Crystal  Space group  Method  ε_inf  ε_ion  Real part of the refractive index  Birefringence  Reflectivity below the band gap  Electronic polarizability αe [Å³ per formula unit]
InAsSe  Pnma  r²SCAN and r²SCAN+rVV10  9.49  3.07  3.08  0.265  0.260  14.2